First-principles data

## free-standing Hf0.5Zr0.5O2 slab (parent phase: non-polar orthorhombic Pbcn, orientation: (100), cation layers: 6), indices defined for lattice constants 4.9, 5.7, 5.2 Å, hafnium and zirconium occupying alternate planes, double-sided adsorption with 1 HF per side in a 30 Å² cell
r2SCAN+rVV10 results
remark: not checked against measurements
mean metal–ligand bond distance ⟨d⟩ in metal layer 1 numbered from the surface and averaged over the two faces: 2.052 Å
mean metal–ligand bond distance ⟨d⟩ in metal layer 2 numbered from the surface and averaged over the two faces: 2.092 Å
mean metal–ligand bond distance ⟨d⟩ in metal layer 3 numbered from the surface and averaged over the two faces: 2.090 Å